{"compound": "lanthanum rhodium silicide LaRhSi2", "space_group": "Cmcm", "method": "DFT (r2SCAN)", "volume [Å3/atom]": 19.3}
{"compound": "rubidium iron oxide Rb2FeO3", "space_group": "Cmcm", "method": "r2SCAN+U", "volume [Å3/atom]": 19.9}
{"compound": "Na2SiO2Te", "space_group": "P21", "method": "DFT (r2SCAN)", "volume [Å3/atom]": 20.4}
{"compound": "ZnMnO2", "space_group": "Pna21", "method": "r2SCAN+U", "volume [Å3/atom]": 12.6}
{"compound": "MoMn3N", "space_group": "Pm-3m", "method": "DFT (r2SCAN)", "volume [Å3/atom]": 12.1}
{"compound": "iron nickel boride Fe3NiB2", "space_group": "Fmm2", "method": "DFT (r2SCAN)", "volume [Å3/atom]": 9.0}
{"compound": "Gd4As3Te", "space_group": "Pm-3m", "method": "DFT (r2SCAN)", "volume [Å3/atom]": 26.6}
{"compound": "lithium vanadium rhenium oxide LiVRe2O6", "space_group": "R3", "method": "r2SCAN+U", "volume [Å3/atom]": 10.3}